Computed values

| crystal | symmetry | theory | result |
|---|---|---|---|
| CaRhZn2Ga | Imm2 | r2SCAN | elastic constant (C11) 82.9 GPa; elastic constant (C12) 67.6 GPa; elastic constant (C13) 78.2 GPa; elastic constant (C22) 95.9 GPa; elastic constant (C23) 82.5 GPa; elastic constant (C33) 121 GPa |
| LaNiRhSb2 | P4/nmm | r2SCAN | elastic constant (C11) 161 GPa; elastic constant (C12) 82.4 GPa; elastic constant (C13) 87.7 GPa; elastic constant (C33) 166 GPa; elastic constant (C44) 53.3 GPa; elastic constant (C66) 49.5 GPa |
| GeSi2As3 | C2/m | r2SCAN+rVV10 | elastic constant (C44) 26.6 GPa; elastic constant (C55) 20.4 GPa; elastic constant (C66) 28.1 GPa; elastic constant (C15) 13.4 GPa; elastic constant (C25) 7.8 GPa; elastic constant (C35) 22.2 GPa |
| Ca2SnS4 | Cmmm | r2SCAN+rVV10 | elastic constant (C44) 25.5 GPa; elastic constant (C55) 39.8 GPa; elastic constant (C66) 24.3 GPa |
| Ta2Te3 | P21/m | r2SCAN+rVV10 | elastic constant (C46) -21.6 GPa |
| C20H16Cl2N2O4Zn2 | P-1 | r2SCAN+rVV10 | elastic constant (C44) 17.5 GPa; elastic constant (C55) 6.8 GPa; elastic constant (C66) 8.7 GPa; elastic constant (C14) -10.2 GPa; elastic constant (C15) -0.3 GPa; elastic constant (C16) -2.8 GPa |
| CaLaCuTeS2 | Cmcm | r2SCAN+rVV10 | elastic constant (C11) 121 GPa; elastic constant (C12) 28.6 GPa; elastic constant (C13) 11.7 GPa; elastic constant (C22) 57.2 GPa; elastic constant (C23) 27.2 GPa; elastic constant (C33) 84.9 GPa |
| Sc2WNi9 | P4/mmm | r2SCAN | elastic constant (C11) 283 GPa; elastic constant (C12) 141 GPa; elastic constant (C13) 144 GPa; elastic constant (C33) 275 GPa; elastic constant (C44) 115 GPa; elastic constant (C66) 107 GPa |
| CoTi4(PO4)6 | R-3 | r2SCAN+U | elastic constant (C11) 244 GPa; elastic constant (C12) 105 GPa; elastic constant (C13) 67.9 GPa; elastic constant (C33) 147 GPa; elastic constant (C44) 48.0 GPa; elastic constant (C14) -4.8 GPa |
| C8H18BBr2NO2 | P-1 | r2SCAN+rVV10 | elastic constant (C45) 0.6 GPa; elastic constant (C46) 0.5 GPa; elastic constant (C56) 1.0 GPa |
| ordered W0.5Mo0.5SeS | P3m1 | r2SCAN+rVV10 | elastic constant (C11) 219 GPa; elastic constant (C12) 51.1 GPa; elastic constant (C13) 10.7 GPa; elastic constant (C33) 49.2 GPa; elastic constant (C44) 16.0 GPa; elastic constant (C14) 0.0 GPa |
| Ca2AgSn3 | Cm | r2SCAN | elastic constant (C46) -8.8 GPa |
| ordered Hf0.5Zr0.5IrSb | Pm | r2SCAN | elastic constant (C44) 81.2 GPa; elastic constant (C55) 81.1 GPa; elastic constant (C66) 72.4 GPa; elastic constant (C15) 0.0 GPa; elastic constant (C25) 0.0 GPa; elastic constant (C35) 0.0 GPa |
| WNi4P16 | C2/c | r2SCAN | elastic constant (C11) 283 GPa; elastic constant (C12) 78.3 GPa; elastic constant (C13) 72.0 GPa; elastic constant (C22) 237 GPa; elastic constant (C23) 81.4 GPa; elastic constant (C33) 274 GPa |
| Sn4AsTe2Se | P2/m | r2SCAN+rVV10 | elastic constant (C46) 18.7 GPa |
| Ba2CuAsO | P21/m | r2SCAN+rVV10 | elastic constant (C46) -1.4 GPa |